Calculated properties

* gallium(III) nitride (space group F-43m), pure shear stress on the (111) plane in the [1-10] direction: r2SCAN meta-GGA separation of the gallium–nitrogen neighbours most extended by the load when sheared to 36.5% strain 2.024 Å, separation of the gallium–nitrogen neighbours most extended by the load when sheared to 38.5% strain 2.032 Å, separation of the gallium–nitrogen neighbours most extended by the load when sheared to 42% strain 2.044 Å